First-principles data

compound  system  functional  remark  initial-state Zn 1s core-level shift (CLS) from the mean Zn binding energy in the defect-free film [eV]  initial-state ΔBE(Zn 1s) vs. the same atom without the defect [eV]
amorphous In-Zn oxide (In:Zn = 1:3)  Zn atom (bonded to 4 O; 3.98 Å from the defect) at interstitial H (charge -1; as H on metal; nearest metals Zn at 1.7 Å, Zn at 1.8 Å, Zn at 2.4 Å, Zn at 3.0 Å and Zn at 3.3 Å)  r²SCAN  not checked against measurements; a learned potential made the glass; it may ionize in a larger cell; usually not the lowest form at this charge; without the cell's charged background, about 0.2 eV higher per unit of positive charge; with the core hole its sign may differ  -0.18  -0.21
amorphous In-Ga-Zn oxide (In:Ga:Zn = 1:3:6)  Zn atom (bonded to 4 O; 3.14 Å from the defect) at interstitial H (charge -1; as a hydroxyl; nearest metals Zn at 2.4 Å, Ga at 2.4 Å, Ga at 2.6 Å, Ga at 2.8 Å and Zn at 3.1 Å)  r²SCAN  not checked against measurements; a learned potential made the glass; metals trap two of the electrons, and in HSE06 such forms are almost never as stable as charge +1; without the cell's charged background, about 0.2 eV higher per unit of positive charge; with the core hole its sign may differ  -0.10  -0.06